Simulation summary

Formula & System & Theory & Remark & ¹⁷O Fermi contact term [MHz] & ¹⁷O HFC tensor principal value of least magnitude [MHz] & ¹⁷O hyperfine principal value (intermediate in magnitude) [MHz] & Largest-magnitude ¹⁷O A-tensor principal component [MHz] \\
\hline
a-InGaZnO4 cooled at a rate of 3 × 10¹² K/s & O atom (neighbours Ga at 1.85 Å (which has 3 O), In at 2.19 Å (5 O), In at 2.20 Å (6 O); 3.21 Å from the defect) at an O vacancy (charge +1; the missing O was bonded to 1 Ga and 3 Zn; nearest metals Ga at 1.9 Å, Zn at 2.1 Å, Zn at 2.8 Å, Zn at 3.1 Å and Ga at 3.3 Å) & HSE06 on r²SCAN geometries & not checked against measurements; a learned potential made the glass; it may ionize in a larger cell; this form is never the stable one in HSE06 & -38.8 & -27.9 & -28.2 & -60.3 \\